r2SCAN meta-GGA predicts that an Ga3≡N• dangling bond near the Si3N4/GaN(1-100) interface (1.1 Å into the GaN from interface 2) (remark: one site in one model; the same calculation in HSE06 failed its lab check on Si and SiC) has a thermodynamic charge transition level ε(0/-1) referenced to the GaN valence band maximum of 1.06 eV.
HSE06 hybrid DFT gives the oxygen vacancy with an added hydrogen atom near the interface of SiO2 deposited on the polar faces of GaN (1.4 Å into the amorphous SiO2 from interface 2, the N face, (000-1), of GaN against SiO2) (remark: one site in one model; a metastable level; the passivant doesn't stay bonded at the defect; a nearby site is lower; a lower state of another sort isn't counted; includes a wider rearrangement of the stack; this method missed its lab check) a thermodynamic charge transition level ε(+3/+2) referenced to the GaN valence band maximum of 2.65 eV.
HISS gives the V_N + 2H defect close to the Al2O3/GaN(0001) interface (0.9 Å into the GaN from interface 2, the N face, (000-1), of GaN against Al2O3) (remark: one site in one model; the same calculation in HSE06 missed its lab check) a thermodynamic charge transition level ε(+3/+1) referenced to the GaN valence band maximum of 2.77 eV and a thermodynamic charge transition level ε(+1/-1) referenced to the GaN valence band maximum of 3.82 eV.
TASK gives interstitial oxygen close to the interface between Al2SiO5 and GaN(0001) (1.3 Å into the GaN from interface 2, the N face, (000-1), of GaN against Al2SiO5, bonded to 4 Ga at charge +2, bonded to 3 Ga at charge -2) (remark: one site in one model; a metastable level in HSE06; the same calculation in HSE06 missed its lab check) a thermodynamic charge transition level ε(+1/0) referenced to the GaN valence band maximum of 0.63 eV.